Simulation summary

With rev-vdW-DF2, we obtain for the reaction SiH4* → SiH3* + H* on Si-terminated PtSi(011) (axes b < a < c) precovered with 3.8 CH2CHCH2 per nm² (in-plane cell area 1.58 nm²) (remark: the barrier may be too low, as DFT didn't follow the whole path) a breaking Si-H bond distance at the TS of 1.67 Å, an absolute value of the transition-state imaginary frequency, frozen slab of 65 cm⁻¹, a net Bader charge of the adsorbate at the transition state of 0.09 e and a ΔZPE‡ (forward) of 0.01 eV.
Calculations on H–Si bond cleavage in adsorbed SiH on Rh(100), leaving H* and Si* with rev-vdW-DF2 (remark: the saddle is mainly another motion than the bond's breaking) yield a breaking Si-H bond distance at the TS of 1.56 Å, an absolute value of the transition-state imaginary frequency, frozen slab of 687 cm⁻¹, a net Bader charge of the adsorbate at the transition state of 0.69 e and a ΔZPE‡ (forward) of -0.05 eV.
Calculations on the dissociation of adsorbed SiH(CH3)3 into adsorbed Si(CH3)3 and H on CH3-precovered Mo(110) (7.1 CH3 per nm²) (in-plane cell area 1.12 nm²) with rev-vdW-DF2 yield a breaking Si-H bond distance at the TS of 1.70 Å, an absolute value of the transition-state imaginary frequency, frozen slab of 172 cm⁻¹, a net Bader charge of the adsorbate at the transition state of -0.22 e and a ΔZPE‡ (forward) of -0.04 eV.
Calculations on the elementary step Si2H6(ads) + Br(ads) → SiH3SiH2(ads) + HBr(ads) on Si-terminated Mo3Si(110) at a precoverage of 7.4 Br nm⁻² (in-plane cell area 1.35 nm²) with rev-vdW-DF2 (remark: the layer rearranges into a higher form than its reference, and a lower one may exist; the barrier may be too low, as DFT didn't follow the whole path) yield a breaking Si-H bond distance at the TS of 1.87 Å, a d(H–Br) at the transition state for the incipient bond of 1.66 Å, an absolute value of the transition-state imaginary frequency, frozen slab of 252 cm⁻¹, a net Bader charge of the adsorbate at the transition state of -0.06 e and a ΔZPE‡ (forward) of -0.09 eV.
Calculations on cleavage of SiHCl3* into SiCl3* + H* on a TaSi2(10-12) slab terminated by Si and pre-covered by 7.9 CH3 per nm² (in-plane cell area 1.53 nm²) with rev-vdW-DF2 (remark: the layer has a lower arrangement that the search missed; the surface itself rearranges; the barrier may be too low, as DFT didn't follow the whole path) yield a breaking Si-H bond distance at the TS of 2.10 Å, an absolute value of the transition-state imaginary frequency, frozen slab of 714 cm⁻¹, a net Bader charge of the adsorbate at the transition state of -0.59 e and a ΔZPE‡ (forward) of -0.15 eV.
With rev-vdW-DF2, we obtain for SiH2I2* → SiHI2* + H* on Cl-precovered, Si-terminated tetragonal MoSi2(112) (8.1 Cl/nm²) (in-plane cell area 1.24 nm²) (remark: the layer has a lower arrangement that the search missed; the surface itself rearranges; the layer rearranges into a higher form than its reference, and a lower one may exist; may include a further rebuilding of the surface) a breaking Si-H bond distance at the TS of 1.71 Å, an absolute value of the transition-state imaginary frequency, frozen slab of 53 cm⁻¹, a net Bader charge of the adsorbate at the transition state of -0.19 e and a ΔZPE‡ (forward) of -0.07 eV.